{"compound": "HfSc3C3", "space_group": "Pm-3m", "method": "r2SCAN+rVV10", "remark": "the magnetic order is undecided", "total magnetic moment per atom [μB per atom]": 0.0}
{"compound": "Sr3BSbN2", "space_group": "Pm-3m", "method": "r2SCAN+rVV10", "total magnetic moment per atom [μB per atom]": 0.0}
{"compound": "MoTaO4", "space_group": "I4_1md", "method": "hybrid DFT (HSE06)", "total magnetic moment per atom [μB per atom]": 0.0}
{"compound": "PtRhSiAs", "space_group": "Pmn2_1", "method": "DFT (r2SCAN)", "total magnetic moment per atom [μB per atom]": 0.0}
{"compound": "GaScMgO4", "space_group": "P2/m", "method": "hybrid DFT (HSE06)", "total magnetic moment per atom [μB per atom]": 0.0}
{"compound": "TaS2", "space_group": "Pmma", "method": "r2SCAN+rVV10", "total magnetic moment per atom [μB per atom]": 0.0}
{"compound": "SnMgCa", "space_group": "Pnma", "method": "DFT (r2SCAN)", "total magnetic moment per atom [μB per atom]": 0.0}
{"compound": "Pb3SnO8", "space_group": "Immm", "method": "DFT (r2SCAN)", "total magnetic moment per atom [μB per atom]": 0.0}
{"compound": "Ga3Co12Sc2Y", "space_group": "P6/mmm", "method": "DFT (r2SCAN)", "total magnetic moment per atom [μB per atom]": 0.0}
{"compound": "Ni6Mg5Ho8", "space_group": "P4/mbm", "method": "DFT (r2SCAN)", "remark": "4f moments left out", "total magnetic moment per atom [μB per atom]": 0.0}
{"compound": "Mn2NiCuS4", "space_group": "I-42m", "method": "DFT (r2SCAN)", "total magnetic moment per atom [μB per atom]": 0.9}
{"compound": "Cs2SiSb2", "space_group": "C2/c", "method": "r2SCAN+rVV10", "total magnetic moment per atom [μB per atom]": 0.0}
{"compound": "Ta2W9As", "space_group": "P4/nmm", "method": "DFT (PBEsol)", "total magnetic moment per atom [μB per atom]": 0.0}
{"compound": "PtN2", "space_group": "Pa-3", "method": "DFT (r2SCAN)", "total magnetic moment per atom [μB per atom]": 0.0}
{"compound": "Zr4C2O3", "space_group": "R-3m", "method": "DFT (r2SCAN)", "total magnetic moment per atom [μB per atom]": 0.0}
{"compound": "wurtzite InN", "space_group": "P6_3mc", "method": "r2SCAN+rVV10", "total magnetic moment per atom [μB per atom]": 0.0}
{"compound": "Nb2Zr2C3As", "space_group": "R-3m", "method": "DFT (r2SCAN)", "total magnetic moment per atom [μB per atom]": 0.0}
{"compound": "bazzite (Sc2Be3Si6O18)", "method": "DFT (PBEsol)", "total magnetic moment per atom [μB per atom]": 0.0}
{"compound": "Mg2Sr2ON2", "space_group": "R-3m", "method": "DFT (r2SCAN)", "total magnetic moment per atom [μB per atom]": 0.0}
{"compound": "ZnBaS2", "space_group": "C2/c", "method": "r2SCAN+rVV10", "total magnetic moment per atom [μB per atom]": 0.0}
{"compound": "Al4NiCs2Si2", "space_group": "I4/mmm", "method": "r2SCAN+rVV10", "total magnetic moment per atom [μB per atom]": 0.0}
{"compound": "SnNaN", "space_group": "P6_3mc", "method": "r2SCAN+rVV10", "total magnetic moment per atom [μB per atom]": 0.0}
{"compound": "T′-Pr2CuO4", "space_group": "I4/mmm", "method": "r2SCAN+U+rVV10", "remark": "4f moments left out", "total magnetic moment per atom [μB per atom]": 0.0}
{"compound": "MoGaAl", "space_group": "I41md", "method": "hybrid DFT (HSE06)", "total magnetic moment per atom [μB per atom]": 0.0}